## the gas-phase dissociative electron attachment e⁻ + MeOH → OCH3⁻ + H, parent molecule: methanol
ωB97M-V//ωB97X-D3(BJ) results
remark: not checked against measurements
thermochemical threshold at 0 K: 2.88 eV

## gas-phase dissociative electron attachment e⁻ + Fe(CO)4(SMe2) → Fe(CO)4⁻ + Me2S
B2GP-PLYP-D3(BJ)//ωB97X-D3(BJ) results
remark: not checked against measurements; the double hybrid and the other functionals disagree; spin-contaminated
thermochemical threshold at 0 K: 0.75 eV

## Cl⁻ production by DEA to gas-phase MoF₂Cl₂ with MoF₂Cl as the neutral fragment
PBE0-D3(BJ)//ωB97X-D3(BJ) results
remark: not checked against measurements
thermochemical threshold at 0 K: -0.16 eV

## reaction Si(OH)(g) + e⁻ → Si(g) + OH⁺(g) + 2e⁻
PBE0-D3(BJ)//ωB97X-D3(BJ) results
remark: not checked against measurements
thermochemical threshold at 0 K: 17.91 eV

## gas-phase dissociative electron attachment e⁻ + Hdmap → CH3CH(CH2)OH⁻ + NMe2, parent molecule: 1-dimethylamino-2-propanol
PBE0-D3(BJ)//ωB97X-D3(BJ) results
remark: not checked against measurements
thermochemical threshold at 0 K: 2.79 eV

## the gas-phase dissociative ionization e⁻ + SnCl2(OMe2) → SnCl(OMe2) + Cl⁺ + 2 e⁻
PBE0-D3(BJ)//ωB97X-D3(BJ) results
remark: not checked against measurements
thermochemical threshold at 0 K: 17.06 eV

## gas-phase dissociative ionization e⁻ + tBuOH → tBu⁺ + OH + 2 e⁻, parent molecule: tert-butanol
PBE0-D3(BJ)//ωB97X-D3(BJ) results
thermochemical threshold at 0 K: 10.57 eV

## gas-phase dissociative electron attachment e⁻ + GaMe2(NHtBu) → GaMe2 + NHtBu⁻
r²SCAN-D4//ωB97X-D3(BJ) results
remark: not checked against measurements
thermochemical threshold at 0 K: 2.84 eV